According to TASK on r²SCAN geometries, Ga-site-doped InGaZnO4 (R3m, Sn/(Sn + Ga) = 4 at.%, N_Sn = 4.9×10²⁰ cm⁻³) (Ga and Zn ordered into separate layers, periodic impurities in the neutral charge state, lattice vectors from r2SCAN before doping, SOC off) (remark: not checked against measurements) has a Fermi level above the conduction band edge (undoped host with as many electrons in rigid bands) of 0.714 eV and a density of states at the Fermi level (undoped host with as many electrons in rigid bands) of 1.2e+21 per eV per cm³.
At the r²SCAN level, heavily doped InAs (F-43m) with 1.56% substitution of As by S ([S] = 2.8×10²⁰ cm⁻³) (ordered doping with neutral centers, lattice parameters constrained to undoped r2SCAN+rVV10 values, excluding spin-orbit coupling) (remark: not checked against measurements; the sampled k-points may miss some valleys) shows a Fermi level above the conduction band edge (undoped host with as many electrons in jellium) of 1.201 eV.
According to TASK on r²SCAN geometries, SnO2 (P42/mnm) with a substitutional tungsten concentration of 1.7×10²¹ cm⁻³ (6.25% of the tin positions) (regularly spaced neutral dopants, constrained to the pristine r2SCAN cell, no SO coupling) (remark: not checked against measurements; dopant states pin the Fermi level, so the carrier count is an estimate) has a Fermi level above the conduction band edge of 0.633 eV.
At the r²SCAN level, ZnO (P63mc) with In on 6.25% of the Zn sites (2.6×10²¹ cm⁻³) (periodic array of neutral dopants, at the undoped r2SCAN lattice, no spin-orbit coupling) (remark: not checked against measurements) shows a Fermi level above the conduction band edge (undoped host with as many electrons in jellium) of 1.785 eV.